| Crystal | System | Method | Remark | Result |
|---|---|---|---|---|
| reaction Ru(hfac)2* + O* → Ru(hfac)* + CF3C(O)2CHC(CF3)O* on Ru(0001) | hfac: hexafluoroacetylacetonate | harmonic transition-state theory on optB88-vdW//rev-vdW-DF2 | the same calculation in rev-vdW-DF2 missed its lab check on barriers; close to its periodic image, so may depend on the cell's size; only an estimate, as no saddle converged | log10 k_fwd (s⁻¹ per site, unit coverages) at 200 °C -19.2; log10 k_fwd (s⁻¹ per site, unit coverages) at 300 °C -13.3; log10 k_fwd (s⁻¹ per site, unit coverages) at 400 °C -9.2; log10 of the reverse rate constant in s⁻¹ at 300 °C, per site at unit coverages 0.3 |
| SiF2CH3* dissociation to SiFCH3* + F* at the (110) surface of molybdenum | - | harmonic transition-state theory on rev-vdW-DF2 | this method missed its lab check on barriers | log10 of the forward rate constant in s⁻¹ at 200 °C 7.5; log10 of the forward rate constant in s⁻¹ at 300 °C 8.5; log10 of the forward rate constant in s⁻¹ at 400 °C 9.2; log10 of the reverse rate constant in s⁻¹ at 300 °C, per site at unit coverages 9.9 |